First-principles data

HgBe4Te2Se2 (#156) by hybrid DFT (HSE06) → calculated minimum direct band gap 2.27 eV
TlSiSe3 (R-3) by r2SCAN+rVV10 → density ρ 6.05 g/cm³, E_compound − E_competing phases 129 meV atom⁻¹, cohesive energy 3.42 eV per atom
ZrSi2 (Cmcm), spin-orbit: if heavy by phonons alone in r2SCAN, at 300 K → r2SCAN electron-phonon resistivity at 300 K, SOC-corrected where applicable 16.90 μΩ cm, electron λ_mfp (300 K, r2SCAN, any SOC correction applied) 15.1 nm
Mg2AsN3 (Cmc21) by hybrid DFT (HSE06) → calculated band-gap energy 4.10 eV
Hf3ZrNb2Al2 (#6) by DFT (r2SCAN) → αV/3 at 300 K (r2SCAN, full QHA) 8.1 ppm/K, proportion of the positive part of the thermal expansion coefficient α at 300 K cancelled by phonons with Grüneisen parameter γ < 0, from the r2SCAN functional 0.00 %, thermal expansion mismatch (r2SCAN mean αL over 300–1000 K vs. 8 × 10⁻⁶/K) 0.4 ppm/K
Sr21La6O26 (#225), (210) facet by DFT (r2SCAN) → surface energy γ 0.80 J/m^2
MgAlNOF6 (#46) by r2SCAN+rVV10 → net magnetization 0.00 μ_B/atom
Sn4S5 (#87), (001) facet by DFT (r2SCAN) → WF 4.71 eV
Li3MgV4Co5Ge5 (Imm2) by r2SCAN+rVV10 → net magnetization 0.00 μ_B/atom
LuBO3 (P-62c), gap: HSE06, wavelength: 589, thickness: 500 by r2SCAN with independent particles and HSE06's gap → difference in optical absorption threshold between polarizations 0.60 eV, linear absorption coefficient at a wavelength of 589 nm 0.00 per μm, theoretical maximum solar cell efficiency for a film 500 nm thick 0.0 %, high-frequency dielectric constant ε∞ in the independent-particle approximation 3.01, Abbe number 60.9
GeTe2Se2S6O18F6 (P-1) by HSE06+D3 → calculated band-gap energy 2.09 eV
BeSiN2 (#26) by DFT (r2SCAN) → κL along the highest-κ direction at 300 K (r2SCAN, BTE) 274.58 W/(m·K)
tetragonal PtS, temperature: 300 by hybrid DFT (HSE06) → HSE06 κph(300 K) along the crystallographic c axis from the Peierls–Boltzmann equation 89.49 W/(m·K)
OsTe2 (#205) by hybrid DFT (HSE06) → calculated band-gap energy 0.48 eV
Ba5Rh2Pd2Ge4H5F (I-4m2) by DFT (r2SCAN) → plasma frequency anisotropy ωp,mid/ωp,min 10.7
Hf2Rh5PtB (#123) by DFT (r2SCAN) → ΔEf -0.94 eV per atom
La3YNi2Ti2O12 (#2) by DFT (r2SCAN) → shear modulus G 80 GPa, Young's modulus E 208 GPa
Pt2SnSiSe2 (P21) by r2SCAN+rVV10 → ΔEf -0.65 eV per atom
InZr2Se4 (P2/m) by r2SCAN+rVV10 → bulk modulus B0 35 GPa
Tb2MgGe2H (#127) by DFT (PBEsol) → density ρ 7.56 g/cm³, DOS at the Fermi level 0.24 per eV per atom
Tl3SbS3 (#160) by a fit to the RPA's screening (on r2SCAN's bands) → screening parameter μ 1.19 Å⁻¹
InGe2Te4 (#166) by rVV10 → ΔEf -0.14 eV per atom
Ti2Ni2GeSi (#115) by DFT (r2SCAN) → net magnetization 0.00 μ_B/atom
VFe6Co (#139) by DFT (r2SCAN) → bulk modulus B0 174 GPa